First-principles data

Q: What does r2SCAN on HSE06 geometries give for Fe$_{i}$ in sapphire (alumina) (charge 0, spin 1, about S6 symmetry, nucleus: Al with 6 O at 1.84 to 1.98 Å, 3.68 Å from the atom with the most spin, mean of 6 alike)?
A: The ²⁷Al C$_{Q}$ is -3.23 MHz and the Voronoi atomic spin population ρ is 0.002 electrons.